Hf4Ni3CuSn4 (P-43m) / r2SCAN meta-GGA / bulk resistivity at room temperature: 22.9 μΩ-cm
ScNb2B6 (P6/mmm) / r2SCAN meta-GGA / bulk resistivity at room temperature: 7.9 μΩ-cm
Sc4N3 (C2/m) / DFT (PBEsol) / bulk resistivity at room temperature: 17.4 μΩ-cm
O12 Pb1 Re4 (Im-3m, No. 229) / r2SCAN meta-GGA / bulk resistivity at room temperature: 7.7 μΩ-cm